Computed values

Within DFT-LDA, wurtzite-type Zn0.67Mg0.33O containing Ti at 4.17% of cation sites and charge-balancing cation vacancies at 4.17% of cation sites (stress-free, Zn28Mg16Ti2O48 SQS supercell, one configuration) (remark: the same calculation in r2SCAN+rVV10 missed its lab check) is found to have a high-frequency relative permittivity ε_∞ perpendicular to c of 3.93 and an ε_zz^∞ (z ∥ c) of 4.09.

wurtzite-type Zn0.67Mg0.33O containing La at 4.17% of cation sites and charge-balancing cation vacancies at 2.08% of cation sites (stress-free, Zn29Mg16La2O48 SQS supercell, one configuration) was studied in HSE (remark: the same calculation in r2SCAN+rVV10 missed its lab check), where its high-frequency relative permittivity ε_∞ perpendicular to c equals 3.35 and its ε_zz^∞ (z ∥ c) equals 3.40.